LiAlSe2 (No. 33)
functional: DFT (r2SCAN)
rigidity modulus: 19.8 GPa
E: 50.9 GPa
Poisson's ratio: 0.29
volumetric mass density: 3.42 g/cm3
inverse volume compressibility: 39.7 GPa
universal anisotropy factor AU: 0.22